Simulation summary

At the DFT (PBE) level, hcp Pd shows a density of states within about 0.2 eV of the Fermi energy of 2.412 states/eV per atom, a Fermi-surface average of vF of 2.386 10⁵ m/s, a modulus of rigidity (Hill average) of 35.55 GPa, a VRH-averaged elastic modulus E of 99.57 GPa, a C11 of 226.4 GPa and a C12 of 159.9 GPa. Experiment gives Pd (Fm-3m) a shear modulus of 48.1 GPa (293 K). Experiment gives Pd (fcc, Fm-3m) a Young's modulus of 123 GPa.